Computed values

compound  case  theory  remark  result
Si-N bond cleavage in Si(NH₂)F₂-N(SiH₃)₂ (silicon nitride cluster model) by HO₂⁻ in water, O-O bond of HO₂⁻ retained  plus 3 explicit H2O, etchant conc. 1 M, proceeding associatively  ωB97M-V/C-PCM//B3LYP-D4  this method missed its lab check; in ωB97M-V/SMD it lies below a neighboring minimum, so is no barrier from that side  Gibbs free energy change at 25 °C from the separated reactants to transition state 4 (in which 2 H transfers occur) -12.3 kJ mol⁻¹
hydroxylated monoclinic ZrO2(001), with 7.5 bridging OH per nm²  surface O atom (bonded to 2 Zr, and to Zr of the adsorbate; 0.6 Å below the adsorbate-free surface's top heavy atom; one of 2 alike) beside the adsorbed product of the step O-H* + ZrCp(NMe2)3 → O-Zr(C5H5)(NMe2)2* + HNMe2, coverage 0.93 per nm²  PBEsol ΔSCF on r2SCAN+rVV10 geometries  its lab check passed, but had no case like this; the product may have lower forms  O 1s BE (vs. E_vac of the adsorbate-free surface, one-point calibration to experiment) 534.74 eV; binding energy offset of the oxygen 1s photoemission peak from the substrate's own peak -0.39 eV
(2×1)-reconstructed Si(100) surface with each dimer atom capped by a single H  etch step (*Si)2(*SiH)Si• + HF(g) → (*Si)2(*SiH)SiF + H(g) (the dangling bond taking F from HF), in-plane cell area of 1.18 nm²  r2SCAN+rVV10  not checked against measurements  energy of the separated products relative to the separated reactants 0.14 eV
Cl diffusion along the coincidence interface of Rh(111) with Al-terminated α-Al2O3(0001)  matched at 3:1 surface cells, rotated by 30°, Al2O3 strained by -2.2% and -2.2%  r2SCAN  this method missed its lab check; an idealized interface; the cell's two interfaces act on each other across the thin layer  segregation energy referenced to the solute's lowest-energy site in bulk Rh (negative values favor segregation) -2.15 eV
tetragonal perovskite barium titanium oxide  Br(O) defect, at the 1b Wyckoff position with 2 Ti nearest neighbours, average distance 2.05 Å  DD-RSH-CAM  the perfect host is probably unstable at 0 K; a further charge may be stable; this method missed its lab check  q_max (stable charge states) 1 e; q_min (lowest stable charge state) 0.00 e
perovskite SrZrO₃ with 2 substitutional Gd_Sr and 1 V_Sr in 8 formula units  configuration: lowest-energy found, stress: none, space group: Pm, axes: pseudocubic (a ≤ b ≤ c)  r2SCAN+rVV10  not checked against measurements  cell length a 4.043 angstrom; b-axis length 4.069 angstrom; unit-cell edge length c 4.080 angstrom; V_cell/Z 67.12 Å^3; mean interoctahedral B–X–B bond angle 151.8 degrees; maximum lattice angle deviation from 90° 1.0 degrees
vacancy-compensated Er-doped Pca2₁ Hf₀.₅Zr₀.₅O₂, Er on 6.25% of cation sites and vacancies on 1.56% of O sites  +2% biaxially strained (001) film, disorder represented by a single Hf₁₅Zr₁₅Er₂O₆₃ SQS, concerted polarization flip via Pbcm as the oxygens pass between cations from one side of their plane to the other  HSE06 on r2SCAN+rVV10 geometries  4f levels left out  calculated E_gap (at the transition state) 4.7 eV
amorphous oxide of Ga and Zn in the atomic ratio 2:1  Zn atom (neighbours O at 1.87, 1.94 and 2.01 Å; H at 1.63 Å; nearest metal Ga at 3.00 Å; 1.63 Å from the defect) at interstitial H (charge -1; as H on metal; nearest metals Zn at 1.6 Å, Zn at 1.7 Å, Zn at 2.8 Å, Ga at 3.0 Å and Zn at 3.1 Å)  HSE06 ΔSCF on r2SCAN geometries  not checked against measurements; a learned potential made the glass; usually not the lowest form at this charge; without the cell's charged background, about 0.2 eV higher per unit of positive charge  ΔEB(Zn 2p) with respect to the pristine-film Zn average -0.31 eV
amorphous 1:3:6 indium-gallium-zinc oxide  O atom (bonded to 1 In, 1 Ga and 1 Zn; to 2 In, 1 Ga and 1 Zn without the defect; 1.78 Å from the defect) at interstitial H (charge -1; as a hydroxyl; nearest metals Zn at 2.5 Å, Zn at 2.6 Å, In at 2.7 Å, In at 2.8 Å and In at 3.1 Å)  LAK on r2SCAN geometries  such values missed their lab check; a learned potential made the glass; metals trap two of the electrons, and in HSE06 such forms are almost never as stable as charge +1  oxygen-17 quadrupolar coupling C_Q 3.60 MHz
amorphous 1:1:4 indium-gallium-zinc oxide  O atom (of a hydroxyl; neighbours Zn at 2.04 Å (which has 5 O), Zn at 2.04 Å (4 O), Zn at 2.09 Å (4 O); H at 1.002 Å; 1.0 Å from the defect) at interstitial H (charge -1; as a hydroxyl; nearest metals Zn at 2.3 Å, Zn at 2.5 Å, Zn at 2.5 Å, Zn at 2.6 Å and Ga at 2.9 Å)  HSE06 ΔSCF on r2SCAN geometries  a learned potential made the glass; it may ionize in a larger cell; metals trap two of the electrons, and in HSE06 such forms are almost never as stable as charge +1; includes a lasting rearrangement of the glass; without the cell's charged background, about 0.2 eV higher per unit of positive charge  ΔEB(O 1s) with respect to the pristine-film O average 1.02 eV
amorphous oxide of In and Zn in the atomic ratio 5:1  O atom (bonded to 4 In; 2.47 Å from the defect) at interstitial H (charge -1; as H on metal; nearest metals In at 1.8 Å, In at 1.9 Å, In at 2.1 Å, Zn at 3.1 Å and In at 3.4 Å)  LAK on r2SCAN geometries  such values missed their lab check; a learned potential made the glass; the structure isn't a minimum in HSE06; usually not the lowest form at this charge  oxygen-17 quadrupolar coupling C_Q -2.07 MHz
amorphous 2:3:1 indium-gallium-zinc oxide  O atom (bonded to 3 Ga at 1.83 to 1.96 Å), quenched structure 3, no defects  r2SCAN  such values missed their lab check; a learned potential made the glass  oxygen-17 quadrupolar coupling C_Q 4.16 MHz; asymmetry parameter η of the electric field gradient tensor 0.46